Simulation summary

| Compound | Symmetry | Functional | Result | measured |
|---|---|---|---|---|
| Ge3La2PRu4 | P4mm, tetragonal | r2SCAN | bare plasma frequency ωpl 3.68 eV; root-mean-square Fermi velocity 4.93 ×10⁵ m/s; interconnect figure of merit ρλ 19.0 ×10⁻¹⁶ Ω m²; minimum plasma frequency 3.11 eV; maximum plasma frequency 4.61 eV; resistivity–mean free path product along the best axis 13.6 ×10⁻¹⁶ Ω m² | - |
| La2AgAl | P4/mmm | r2SCAN | elastic shear modulus 24.5 GPa; elastic modulus (E) 63.4 GPa; transverse contraction ratio 0.29; calculated density 6.20 g/cm³; modulus of hydrostatic compression 51.1 GPa; universal anisotropy index A^U 0.84 | - |
| Cs2PbF6 | P-3m1 | r2SCAN | heat of formation -2.7 eV atom⁻¹ | - |
| Ag4Bi3InS8 | R-3m, rhombohedral | r2SCAN | mean atomic volume 22 Å^3/atom | - |
| GeIn2Te6 | C2/c, monoclinic | r2SCAN+rVV10 | 5s orbital population per Te atom (occupied states) 1.8; barycentre of the filled part of the Te 5s band referenced to the valence band edge Ev -10.84 eV; 5p orbital population per Te atom (occupied states) 4.2; barycentre of the filled part of the Te 5p band referenced to the valence band edge Ev -2.32 eV | - |
| CaSiSr | P4/nmm, tetragonal | r2SCAN | heat of formation -0.5 eV atom⁻¹ | - |
| AmCe3O14Zr4 | R-3m, rhombohedral | r2SCAN+U shifted to the HSE06 gap | long-wavelength refractive index 2.02; high-frequency dielectric constant 4.06; RI at 589 nm 2.09; long-wavelength birefringence 0.029; birefringence at 589 nm 0.064; photon energy at which the direct absorption coefficient reaches 1 μm⁻¹ 2.51 eV | - |
| Ag3F8Os | P2, monoclinic | r2SCAN+rVV10 | effective mass of electrons 38.00 mₑ | - |
| AsF6In | R-3, rhombohedral | r2SCAN | 5s orbital population per In atom (occupied states) 1.9; barycentre of the filled part of the In 5s band referenced to the valence band edge Ev -0.40 eV; 5p orbital population per In atom (occupied states) 0.3; barycentre of the filled part of the In 5p band referenced to the valence band edge Ev -4.59 eV; 4s orbital population per As atom (occupied states) 0.6; barycentre of the filled part of the As 4s band referenced to the valence band edge Ev -10.77 eV | - |
| InPdPt2 | P2_1/m, monoclinic | r2SCAN | ⟨q_Bader⟩(Pt) -0.39 e; ⟨q_Bader⟩(Pd) -0.18 e; ⟨q_Bader⟩(In) 0.96 e | - |
| Ag3FSe | R3, rhombohedral | r2SCAN | band-gap shift per unit pressure -2.9 meV/GPa; theoretical change in band gap per unit volumetric strain 0.12 eV; theoretical direct-gap volume deformation potential aV -2.79 eV; modulus of hydrostatic compression 41.0 GPa | - |
| Al2Se3 | Imm2 | r2SCAN+rVV10 | energy above the ground-state hull 9 meV/atom; cohesion energy 4.11 eV atom⁻¹; calculated density 3.90 g/cm³ | Al2Se3 (phase not stated): cohesive energy 3.93 eV per atom (heats of formation); Al2Se3 (α): density 3.91 g/cm³ |